At the r2SCAN level, NaErS<sub>2</sub> (space group R-3m) shows a number of electrons in occupied 5d states per Er atom of 1.8, a number of electrons in occupied 3p states per S atom of 4.9 and a centre of gravity of the occupied S 3p states with respect to the top of the valence band of -1.61 eV.
At the r2SCAN+U level, mawbyite (PbFe<sub>2</sub>(AsO<sub>4</sub>)<sub>2</sub>(OH)<sub>2</sub>) shows a number of electrons in occupied 2p states per O atom of 5.0 and a centre of gravity of the occupied O 2p states with respect to the top of the valence band of -3.02 eV.
At the r2SCAN level, LaBS<sub>3</sub>O<sub>12</sub> (space group C2/c) shows a number of electrons in occupied 3p states per S atom of 1.3, a centre of gravity of the occupied S 3p states with respect to the top of the valence band of -6.40 eV, a number of electrons in occupied 2p states per O atom of 4.8 and a centre of gravity of the occupied O 2p states with respect to the top of the valence band of -3.03 eV.
At the r2SCAN level, LaPdPtGa (space group P-3m1) shows a number of electrons in occupied 5d states per La atom of 2.0, a normalized first moment of the occupied La 5d projected density of states about E<sub>F</sub> of -2.79 eV, a number of electrons in occupied 4f states per La atom of 0.2, a normalized first moment of the occupied La 4f projected density of states about E<sub>F</sub> of -2.40 eV, a number of electrons in occupied 4d states per Pd atom of 9.3 and a normalized first moment of the occupied Pd 4d projected density of states about E<sub>F</sub> of -3.34 eV.
At the r2SCAN+rVV10 level, RbBa<sub>4</sub>P<sub>3</sub>O (space group I4/mcm) shows a number of electrons in occupied 4p states per Rb atom of 6.0, a centre of gravity of the occupied Rb 4p states with respect to the top of the valence band of -12.21 eV, a number of electrons in occupied 5p states per Ba atom of 5.9, a centre of gravity of the occupied Ba 5p states with respect to the top of the valence band of -13.23 eV, a number of electrons in occupied 3p states per P atom of 4.5 and a centre of gravity of the occupied P 3p states with respect to the top of the valence band of -1.56 eV.
According to r2SCAN+rVV10, elpasolite cesium sodium scandium chloride has a number of electrons in occupied 5p states per Cs atom of 6.0, a centre of gravity of the occupied Cs 5p states with respect to the top of the valence band of -5.75 eV, a number of electrons in occupied 3d states per Sc atom of 1.5, a number of electrons in occupied 3p states per Cl atom of 5.6 and a centre of gravity of the occupied Cl 3p states with respect to the top of the valence band of -1.15 eV.
According to r2SCAN, Ca2TaPt4Ga3 (space group P-4m2) has a number of electrons in occupied 4p states per Ga atom of 2.5 and a normalized first moment of the occupied Ga 4p projected density of states about E<sub>F</sub> of -3.41 eV.
According to r2SCAN+rVV10, CsEu2Cl5 (space group I4/mcm) has a number of electrons in occupied 5p states per Cs atom of 6.0, a centre of gravity of the occupied Cs 5p states with respect to the top of the valence band of -9.70 eV, a number of electrons in occupied 5d states per Eu atom of 0.9, a centre of gravity of the occupied Eu 5d states with respect to the top of the valence band of -5.54 eV, a number of electrons in occupied 4f states per Eu atom of 7.0 and a centre of gravity of the occupied Eu 4f states with respect to the top of the valence band of -0.08 eV.
According to r2SCAN, Rb<sub>2</sub>Zn<sub>3</sub>AcF<sub>12</sub> (space group R-3m) has a number of electrons in occupied 5f states per Ac atom of 0.4, a normalized first moment of the occupied Ac 5f projected density of states about E<sub>F</sub> of -2.64 eV, a number of electrons in occupied 2p states per F atom of 5.7 and a normalized first moment of the occupied F 2p projected density of states about E<sub>F</sub> of -2.32 eV.
According to r2SCAN+rVV10, C8H8AgN3O3 (space group P-1) has a number of electrons in occupied 2p states per N atom of 3.1, a centre of gravity of the occupied N 2p states with respect to the top of the valence band of -5.54 eV, a number of electrons in occupied 1s states per H atom of 0.6 and a centre of gravity of the occupied H 1s states with respect to the top of the valence band of -6.29 eV.
At the r2SCAN+U level, Ag2Mn3O8 (space group C2/m) shows a number of electrons in occupied 4d states per Ag atom of 9.5, a normalized first moment of the occupied Ag 4d projected density of states about E<sub>F</sub> of -2.64 eV, a number of electrons in occupied 3d states per Mn atom of 4.8, a normalized first moment of the occupied Mn 3d projected density of states about E<sub>F</sub> of -4.51 eV, a number of electrons in occupied 2p states per O atom of 4.9 and a normalized first moment of the occupied O 2p projected density of states about E<sub>F</sub> of -3.70 eV.
At the r2SCAN+U level, ZnCrAsO<sub>6</sub> (space group P4<sub>2</sub>nm) shows a number of electrons in occupied 3d states per Zn atom of 9.9, a centre of gravity of the occupied Zn 3d states with respect to the top of the valence band of -4.65 eV, a number of electrons in occupied 3d states per Cr atom of 3.9, a centre of gravity of the occupied Cr 3d states with respect to the top of the valence band of -3.86 eV, a number of electrons in occupied 4s states per As atom of 0.6 and a centre of gravity of the occupied As 4s states with respect to the top of the valence band of -10.23 eV.
At the r2SCAN+rVV10 level, NiCoSe<sub>4</sub> (space group P2/m) shows a number of electrons in occupied 3d states per Ni atom of 8.6, a normalized first moment of the occupied Ni 3d projected density of states about E<sub>F</sub> of -2.63 eV, a number of electrons in occupied 3d states per Co atom of 7.7, a normalized first moment of the occupied Co 3d projected density of states about E<sub>F</sub> of -1.76 eV, a number of electrons in occupied 4p states per Se atom of 4.3 and a normalized first moment of the occupied Se 4p projected density of states about E<sub>F</sub> of -3.53 eV.
At the r2SCAN+rVV10 level, KCaSbI6 (space group P312) shows a number of electrons in occupied 3p states per K atom of 6.0, a centre of gravity of the occupied K 3p states with respect to the top of the valence band of -12.93 eV, a number of electrons in occupied 5s states per Sb atom of 2.0, a centre of gravity of the occupied Sb 5s states with respect to the top of the valence band of -7.88 eV, a number of electrons in occupied 5p states per Sb atom of 2.4 and a number of electrons in occupied 5p states per I atom of 5.5.
At the r2SCAN+rVV10 level, C<sub>2</sub>H<sub>16</sub>N<sub>4</sub>O<sub>18</sub>P<sub>2</sub>U<sub>2</sub> (space group P-1) shows a number of electrons in occupied 2p states per N atom of 2.9, a centre of gravity of the occupied N 2p states with respect to the top of the valence band of -6.76 eV, a number of electrons in occupied 1s states per H atom of 0.6, a centre of gravity of the occupied H 1s states with respect to the top of the valence band of -5.09 eV, a number of electrons in occupied 6d states per U atom of 1.7 and a centre of gravity of the occupied U 6d states with respect to the top of the valence band of -3.13 eV.
At the r2SCAN+rVV10 level, Ca<sub>4</sub>La<sub>2</sub>Sb<sub>3</sub>O<sub>2</sub> (space group I4/mmm) shows a number of electrons in occupied 5p states per Sb atom of 4.5, a normalized first moment of the occupied Sb 5p projected density of states about E<sub>F</sub> of -2.73 eV, a number of electrons in occupied 2p states per O atom of 5.2 and a normalized first moment of the occupied O 2p projected density of states about E<sub>F</sub> of -5.01 eV.
At the r2SCAN level, Ba2Ga7Al (space group P-4m2) shows a number of electrons in occupied 5p states per Ba atom of 5.9, a normalized first moment of the occupied Ba 5p projected density of states about E<sub>F</sub> of -13.73 eV, a number of electrons in occupied 4s states per Ga atom of 1.1, a normalized first moment of the occupied Ga 4s projected density of states about E<sub>F</sub> of -6.47 eV, a number of electrons in occupied 4p states per Ga atom of 2.3 and a normalized first moment of the occupied Ga 4p projected density of states about E<sub>F</sub> of -3.23 eV.
According to r2SCAN+U, GeVO<sub>4</sub> (space group I4<sub>1</sub>md) has a number of electrons in occupied 4s states per Ge atom of 0.6, a centre of gravity of the occupied Ge 4s states with respect to the top of the valence band of -8.21 eV, a number of electrons in occupied 4p states per Ge atom of 0.9, a centre of gravity of the occupied Ge 4p states with respect to the top of the valence band of -5.41 eV, a number of electrons in occupied 3d states per V atom of 2.9 and a centre of gravity of the occupied V 3d states with respect to the top of the valence band of -2.91 eV.
At the r2SCAN+rVV10 level, ZrNbTe4 (space group P2/m) shows a number of electrons in occupied 5p states per Te atom of 4.2 and a normalized first moment of the occupied Te 5p projected density of states about E<sub>F</sub> of -2.98 eV.
According to r2SCAN+U, LiNiAcF<sub>6</sub> (space group P312) has a number of electrons in occupied 3d states per Ni atom of 8.1, a centre of gravity of the occupied Ni 3d states with respect to the top of the valence band of -1.36 eV, a number of electrons in occupied 6d states per Ac atom of 0.8, a centre of gravity of the occupied Ac 6d states with respect to the top of the valence band of -3.24 eV, a number of electrons in occupied 5f states per Ac atom of 0.4 and a centre of gravity of the occupied Ac 5f states with respect to the top of the valence band of -2.72 eV.
According to r2SCAN+rVV10, C<sub>8</sub>H<sub>5</sub>Br<sub>3</sub>FNO (space group P-1) has a number of electrons in occupied 2p states per C atom of 2.5, a centre of gravity of the occupied C 2p states with respect to the top of the valence band of -4.96 eV, a number of electrons in occupied 1s states per H atom of 0.6, a centre of gravity of the occupied H 1s states with respect to the top of the valence band of -5.98 eV, a number of electrons in occupied 2p states per O atom of 4.6 and a centre of gravity of the occupied O 2p states with respect to the top of the valence band of -3.48 eV.
At the r2SCAN+rVV10 level, MgBi<sub>3</sub> (space group Imm2) shows a number of electrons in occupied 6s states per Bi atom of 1.9, a normalized first moment of the occupied Bi 6s projected density of states about E<sub>F</sub> of -10.86 eV, a number of electrons in occupied 6p states per Bi atom of 3.4 and a normalized first moment of the occupied Bi 6p projected density of states about E<sub>F</sub> of -2.61 eV.
At the r2SCAN level, ScMgCu<sub>2</sub>Ga<sub>2</sub> (space group P-3m1) shows a number of electrons in occupied 3d states per Sc atom of 2.0, a normalized first moment of the occupied Sc 3d projected density of states about E<sub>F</sub> of -2.00 eV, a number of electrons in occupied 3d states per Cu atom of 9.7, a normalized first moment of the occupied Cu 3d projected density of states about E<sub>F</sub> of -3.32 eV, a number of electrons in occupied 4s states per Ga atom of 1.4 and a normalized first moment of the occupied Ga 4s projected density of states about E<sub>F</sub> of -6.60 eV.
According to r2SCAN+rVV10, Tl3Np2VSe6 (space group C2/m) has a number of electrons in occupied 3d states per V atom of 3.7, a normalized first moment of the occupied V 3d projected density of states about E<sub>F</sub> of -1.26 eV, a number of electrons in occupied 4p states per Se atom of 4.5 and a normalized first moment of the occupied Se 4p projected density of states about E<sub>F</sub> of -2.90 eV.
At the r2SCAN+rVV10 level, Cs<sub>2</sub>LiAgCl<sub>4</sub> (space group P4mm) shows a number of electrons in occupied 5p states per Cs atom of 6.0, a centre of gravity of the occupied Cs 5p states with respect to the top of the valence band of -7.37 eV, a number of electrons in occupied 4d states per Ag atom of 9.9, a centre of gravity of the occupied Ag 4d states with respect to the top of the valence band of -2.17 eV, a number of electrons in occupied 3p states per Cl atom of 5.7 and a centre of gravity of the occupied Cl 3p states with respect to the top of the valence band of -2.44 eV.
At the r2SCAN level, Hf<sub>3</sub>FeC (space group Cmcm) shows a number of electrons in occupied 5d states per Hf atom of 3.0, a normalized first moment of the occupied Hf 5d projected density of states about E<sub>F</sub> of -2.16 eV, a number of electrons in occupied 3d states per Fe atom of 6.7, a normalized first moment of the occupied Fe 3d projected density of states about E<sub>F</sub> of -2.32 eV, a number of electrons in occupied 2p states per C atom of 3.4 and a normalized first moment of the occupied C 2p projected density of states about E<sub>F</sub> of -3.22 eV.
At the r2SCAN level, Ca<sub>2</sub>LaCu<sub>2</sub>Al<sub>7</sub> (space group R-3m) shows a number of electrons in occupied 5d states per La atom of 2.4, a normalized first moment of the occupied La 5d projected density of states about E<sub>F</sub> of -2.42 eV, a number of electrons in occupied 4f states per La atom of 0.2, a normalized first moment of the occupied La 4f projected density of states about E<sub>F</sub> of -1.76 eV, a number of electrons in occupied 3d states per Cu atom of 9.7 and a normalized first moment of the occupied Cu 3d projected density of states about E<sub>F</sub> of -3.69 eV.
According to r2SCAN+rVV10, Cs<sub>4</sub>H<sub>2</sub>ClF (space group Imma) has a number of electrons in occupied 2p states per F atom of 5.8 and a centre of gravity of the occupied F 2p states with respect to the top of the valence band of -2.92 eV.
At the r2SCAN level, UCoAl4 (space group P-62m) shows a number of electrons in occupied 6d states per U atom of 3.2, a normalized first moment of the occupied U 6d projected density of states about E<sub>F</sub> of -3.02 eV, a number of electrons in occupied 5f states per U atom of 3.0, a normalized first moment of the occupied U 5f projected density of states about E<sub>F</sub> of -0.71 eV, a number of electrons in occupied 3d states per Co atom of 8.0 and a normalized first moment of the occupied Co 3d projected density of states about E<sub>F</sub> of -2.04 eV.
At the r2SCAN+rVV10 level, La7FeBr12 (space group R-3) shows a number of electrons in occupied 4p states per Br atom of 5.3 and a centre of gravity of the occupied Br 4p states with respect to the top of the valence band of -4.76 eV.
According to r2SCAN, TiFeP (space group P-62m) has a number of electrons in occupied 3d states per Ti atom of 3.1, a normalized first moment of the occupied Ti 3d projected density of states about E<sub>F</sub> of -2.74 eV, a number of electrons in occupied 3d states per Fe atom of 6.9, a normalized first moment of the occupied Fe 3d projected density of states about E<sub>F</sub> of -2.56 eV, a number of electrons in occupied 3p states per P atom of 3.9 and a normalized first moment of the occupied P 3p projected density of states about E<sub>F</sub> of -5.27 eV.
According to r2SCAN, MoCrAs<sub>3</sub> (space group C2/m) has a number of electrons in occupied 4d states per Mo atom of 5.4, a normalized first moment of the occupied Mo 4d projected density of states about E<sub>F</sub> of -2.63 eV, a number of electrons in occupied 3d states per Cr atom of 5.1, a normalized first moment of the occupied Cr 3d projected density of states about E<sub>F</sub> of -2.20 eV, a number of electrons in occupied 4s states per As atom of 1.6 and a normalized first moment of the occupied As 4s projected density of states about E<sub>F</sub> of -11.19 eV.